DFT-PBEsol predicts that RhSi2V5 [P-4m2] has a formation energy per atom of -0.62 eV per atom. EV93 predicts that CPV3 [Cmcm] (under biaxial strain of +1% in the (001) plane, other dimensions fixed) has a calculated energy band gap of 0.00 eV.